Compound & Symmetry & Case & Functional & Remark & Nuclear quadrupole coupling constant of ¹¹B [MHz] & N↑ − N↓ in the atom's Voronoi cell [electrons] \\
\hline
BN & F-43m & C on B's site next to Si on B's site, charge +1, spin 1/2, about Cs symmetry, nucleus: B with 4 N at 1.54 to 1.57 Å, 2.32 Å from the atom with the most spin & r2SCAN on HSE06 geometries & this charge is never the stable one & 0.32 & 0.018 \\